- β-Ga2O3, O vacancy defect next to Ca incorporated on the Ga sublattice, charge -1, on the O site with 3 Ga at 1.84 to 1.94 Å and the Ga site with 6 O at 1.94 to 2.07 Å, atom: O with 2 Ga at 1.80 to 1.90 Å and 1 Ca at 2.20 Å, 2.2 Å from the defect: r2SCAN (remark: the vacancy's electrons may be shared out unevenly) Bader charge of O (ground state) -1.32 e, change in the Bader charge of O (from the perfect crystal) -0.02 e
- amorphous 4:1:1 indium-gallium-zinc oxide, O atom (bonded to 3 In; 3.43 Å from the defect) at an O vacancy with one H 2.5 Å away (charge -1; as H on metal; the missing O was bonded to 4 In; the metals nearest to the vacant site are In at 1.9 Å, In at 2.0 Å, In at 2.0 Å, In at 2.4 Å and In at 3.7 Å): r2SCAN (remark: not checked against measurements; a learned potential made the glass; the structure isn't a minimum in HSE06; it may ionize in a larger cell; metals trap two of the electrons, and in HSE06 such forms are almost never as stable as charge +1; includes a lasting rearrangement of the glass; without the cell's charged background, about 0.2 eV higher per unit of positive charge; with the core hole its sign may differ) initial-state O 1s binding-energy shift (relative to its element's mean in the defect-free film) -0.18 eV, initial-state O 1s binding-energy shift (relative to the same atom without the defect) 0.02 eV
- N vacancy with added H and F near the interface of Si3N4 on the polar faces of GaN, 1.2 Å into amorphous Si3N4 from interface 1 (Ga face, (0001), of GaN): r2SCAN (remark: one site in one model; the glass itself may hold the carrier; the same calculation in HSE06 missed its lab check) transition level above valence band of GaN (+3/+1) 0.82 eV
- amorphous In-Ga oxide (In:Ga = 1:2), In atom (bonded to 6 O; 3.95 Å from the defect) at an O vacancy holding two H (charge 0; as two H on metals; the missing O was bonded to 3 Ga; nearest metals Ga at 1.9 Å, Ga at 2.3 Å, Ga at 2.4 Å, Ga at 2.9 Å and Ga at 3.0 Å): HSE06 on r2SCAN geometries (remark: such values missed their lab check, which had only other elements; a learned potential made the glass) quadrupole coupling C_Q of ¹¹⁵In 164 MHz
- reaction Ir(C2H4)2(acac)* → Ir(CH3C(O)CHC(CH2)O)(C2H4)2* + H* on Ir(100), acac: acetylacetonate: optB88-vdW//rev-vdW-DF2 (remark: the same calculation in rev-vdW-DF2 missed its lab check; it probably has a faster way to split) activation barrier from the adsorbed reactant 0.69 eV, energy of the transition state relative to the gas-phase reactant -2.77 eV
- reaction Ni(CH2CHCH2)(Cp)* → Ni(CH2CHCH)(Cp)* + H* on Ni/Si-terminated NiSi(010) (axes b < a < c): harmonic transition-state theory on optB88-vdW//rev-vdW-DF2 (remark: the same calculation in rev-vdW-DF2 missed its lab check on barriers; an adsorbate's ring lies on the surface, and has nearly left its metal) log10 of the backward rate constant in s⁻¹ (300 °C, per site at unit coverages) 1.8
- amorphous 2:1:2 indium-gallium-zinc oxide, Zn atom (bonded to 4 O and 1 H; to 4 O without the defect; 1.83 Å from the defect) at interstitial H (charge -1; as H on metal; nearest metals Zn at 1.7 Å, Zn at 1.8 Å, In at 3.0 Å, Ga at 3.0 Å and In at 3.2 Å): r2SCAN (remark: not checked against measurements; a learned potential made the glass; usually not the lowest form at this charge; without the cell's charged background, about 0.2 eV higher per unit of positive charge; with the core hole its sign may differ) initial-state Zn 1s binding-energy shift (relative to its element's mean in the defect-free film) 0.33 eV, initial-state Zn 1s binding-energy shift (relative to the same atom without the defect) 0.17 eV
- F2 adsorbed on an amorphous HfO2 surface carrying 6.7 F per nm², coverage 0.84 per nm², reacted: split into 2 × F (on Hf), 1 F-F bond opened: rev-vdW-DF2//r2SCAN+rVV10 (remark: not checked against measurements; one small patch, and a learned potential made the glass; the surface is metastable, as it has a lower form; other products may be lower) reactive adsorption energy from the gas (negative if exothermic) -3.61 eV
- clean (10-10) face of InN, reaction GeH4(g) → GeH3* + H* (dissociative adsorption; GeH3 goes to the N atom and H to the In atom) at two top atoms that face each other across a trough (bare In and bare N), 1.61 nm² simulation cell: r2SCAN+rVV10 Ge-N distance at the transition state (a bond that the reaction forms) 2.26 Å, H-In distance at the transition state (a bond that the reaction forms) 1.98 Å, Ge-H distance at the transition state (a bond that the reaction breaks) 1.67 Å, lower bound on the transition state's imaginary frequency 94 cm-1
- AlN in P63mc, Na on Al's site at the threading mixed (a+c) dislocation, Burgers vector 1/3⟨11-23⟩, line along [0001], glide plane (1-100), lowest core structure found, one defect per 10.0 Å of line: HSE06 on r2SCAN geometries (remark: not checked against measurements) most stable charge state (at the core, Fermi level at mid-gap) -2 e, most stable charge state (in the bulk, Fermi level at mid-gap) -2 e, transition level above the bulk valence band (0/-2, at the core) 2.55 eV, transition level above the bulk valence band (+1/-1, in the bulk) 1.16 eV, transition level above the bulk valence band (-1/-2, in the bulk) 1.83 eV
- H2 adsorbed on the Al/Co-terminated (110) surface of CoAl precovered with Al at 14.3 nm⁻², periodic surface cell of 0.91 square nanometres: rev-vdW-DF2 (remark: an adsorbed state may be short-lived) H-H bond length within the adsorbate 0.75 Å
- a-W45Si30N25, prepared by the melt-quenching technique: r2SCAN on PBEsol geometries (remark: its elements have begun to separate, so it may depend on the cell's size; a learned potential made the glass) density of states at the Fermi level 0.37 states/(eV atom)